Computed values

At the rev-vdW-DF2 level, (CH3)3CN adsorbed on (10-11)-oriented ε-TaN terminated by nitrogen atoms shows a d_min(N–Ta), adsorbate N to surface Ta of 2.10 Å, a maximum C-C bond length within the adsorbate of 1.54 Å and an intra-adsorbate C–N bond length of 1.49 Å.